cinnabar-type mercuric telluride, -0.75% uniaxial deformation along [1-100] by PBEsol => average transverse strain 0.246 %
rhombohedral barium titanium oxide, -2.4% uniaxial deformation along [1-100] by PBE => average transverse strain 0.902 %
AgCo [P-6m2], -3% uniaxial deformation along [11-20] by PBE => average transverse strain 0.943 %
WTa4C5 [I4/m], +1.5% uniaxial deformation along [001] by PBE => average transverse strain -0.314 %
TiZrBa2O6 [P4/mmm], +1.5% uniaxial deformation along [110] by PBEsol => average transverse strain -0.354 %
SnC3 [P-4m2], +0.8% uniaxial deformation along [001] by PBE => average transverse strain -0.206 %
Tl2Ga2Se3Te [P3m1], +2.4% uniaxial strain along [11-20] by PBE+D3(BJ) => average transverse strain -0.728 %
CdZnTe2 [P-4m2], -0.8% uniaxial strain along [001] by PBE => average transverse strain 0.301 %
MoWV2S8 [P-6m2], -2% uniaxial deformation along [1-100] by PBE+D3(BJ) => average transverse strain 0.381 %
WMoC [I-4m2], +1.6% uniaxial strain along [110] by PBEsol => average transverse strain -0.447 %
InAg [P3m1], -0.8% uniaxial deformation along [0001] by r2SCAN => average transverse strain 0.303 %
AlFe3O6 [R3], -0.8% uniaxial deformation along [0001] by PBE => average transverse strain 0.203 %
NiPd5Te6 [P-3m1], -2.25% uniaxial deformation along [0001] by PBE => average transverse strain 0.731 %
SnNiLaH2 [P6_3/mmc], -3% uniaxial deformation along [0001] by PBE => average transverse strain 0.638 %
anatase titania [I4_1/amd], +1% uniaxial deformation along [001] by LDA => average transverse strain -0.282 %
TaNbP2 [P-6m2], -1% uniaxial deformation along [1-100] by PBE => average transverse strain 0.264 %